DFT results

## LaSnSe (P4/nmm), neutral Sn-on-La antisite, 24-atom cell
HSE results
DOS within ~0.4 eV of E_F: 0.341 states/eV per atom

## Zn4FeHf (F-43m, cubic), Ti on the Hf site (TiHf), 1 in 4
GGA-PBEsol results
substitutional energy: 0.35 eV

## HgCd4S2Se3 (Cm, monoclinic), neutral vacancy on the Se sublattice (VSe) (next to 4 Cd), 30-atom cell, from the pure elements
GGA-PBEsol results
E_form: 2.63 eV

## Ga2TaTi3C2 (P3m1, trigonal)
GGA-PBEsol results
formation energy per atom: -0.80 eV atom⁻¹